Crystal	Space group	Functional	Result
PtAu5	No. 65	r2SCAN	unscreened Drude plasma energy 7.46 eV; unscreened plasma energy (minimum over polarisation directions) 7.22 eV; localised surface plasmon Q factor (−ε1/ε2) for 633 nm light 0.89; solar absorptivity of the opaque material 27 %; luminous transmittance of a 10 nm thick film 33 %; hyperbolic bandwidth 0.00 eV
Ti5NbC6	No. 12	r2SCAN	unscreened Drude plasma energy 4.65 eV; unscreened plasma energy (minimum over polarisation directions) 4.57 eV; lowest plasmon energy 12.34 eV; solar absorptivity of the opaque material 51 %; luminous transmittance of a 10 nm thick film 25 %; hyperbolic bandwidth 0.00 eV
NiIr3	C2/m	r2SCAN	unscreened Drude plasma energy 6.47 eV; unscreened plasma energy (minimum over polarisation directions) 4.31 eV; localised surface plasmon Q factor (−ε1/ε2) for 633 nm light 0.69; solar absorptivity of the opaque material 22 %; luminous transmittance of a 10 nm thick film 10 %; hyperbolic bandwidth 0.00 eV
monoclinic V6C5	No. 12	r2SCAN	unscreened Drude plasma energy 3.23 eV; unscreened plasma energy (minimum over polarisation directions) 2.99 eV; lowest plasmon energy 12.55 eV; localised surface plasmon Q factor (−ε1/ε2) for 633 nm light 0.05; solar absorptivity of the opaque material 42 %; luminous transmittance of a 10 nm thick film 25 %
Ba3Cu3Zn8	No. 71	r2SCAN	unscreened Drude plasma energy 3.90 eV; unscreened plasma energy (minimum over polarisation directions) 2.87 eV; lowest plasmon energy 9.57 eV; localised surface plasmon Q factor (−ε1/ε2) for 633 nm light 0.48; solar absorptivity of the opaque material 39 %; luminous transmittance of a 10 nm thick film 35 %
Y2ZnGa8	No. 123	r2SCAN	unscreened Drude plasma energy 5.77 eV; unscreened plasma energy (minimum over polarisation directions) 5.03 eV; lowest plasmon energy 14.00 eV; localised surface plasmon Q factor (−ε1/ε2) for 633 nm light 0.52; solar absorptivity of the opaque material 25 %; luminous transmittance of a 10 nm thick film 13 %
Hf4Zr3Ti	Pmm2	r2SCAN	unscreened Drude plasma energy 2.88 eV; unscreened plasma energy (minimum over polarisation directions) 2.68 eV; lowest plasmon energy 7.99 eV; localised surface plasmon Q factor (−ε1/ε2) for 633 nm light 0.03; solar absorptivity of the opaque material 40 %; luminous transmittance of a 10 nm thick film 17 %
MgCuAu6	No. 123	r2SCAN	unscreened Drude plasma energy 7.51 eV; localised surface plasmon Q factor (−ε1/ε2) for 633 nm light 3.1; solar absorptivity of the opaque material 22 %; luminous transmittance of a 10 nm thick film 54 %; hyperbolic bandwidth 0.00 eV; avg. Im ε_inter for λ from 800 to 2500 nm 22
BaPd2Sb	No. 59	r²SCAN+rVV10	unscreened Drude plasma energy 3.82 eV; unscreened plasma energy (minimum over polarisation directions) 1.45 eV; lowest plasmon energy 10.71 eV; solar absorptivity of the opaque material 53 %; luminous transmittance of a 10 nm thick film 35 %; hyperbolic bandwidth 0.45 eV
cubic perovskite BaPbO3	-	r2SCAN	unscreened Drude plasma energy 1.38 eV; lowest plasmon energy 0.51 eV; interband absorption edge 0.65 eV; photon-energy span of the clear window above the plasmon 0.14 eV; solar absorptivity of the opaque material 84 %; luminous transmittance of a 10 nm thick film 80 %
WNiB	No. 62	r2SCAN	unscreened Drude plasma energy 3.23 eV; unscreened plasma energy (minimum over polarisation directions) 3.15 eV; solar absorptivity of the opaque material 44 %; luminous transmittance of a 10 nm thick film 17 %; hyperbolic bandwidth 0.00 eV; avg. Im ε_inter for λ from 800 to 2500 nm 31
Sr2MgAg7	No. 115	r2SCAN	unscreened Drude plasma energy 5.06 eV; unscreened plasma energy (minimum over polarisation directions) 4.85 eV; lowest plasmon energy 3.73 eV; photon-energy span of the clear window above the plasmon 0.00 eV; localised surface plasmon Q factor (−ε1/ε2) for 633 nm light 1.7; solar absorptivity of the opaque material 22 %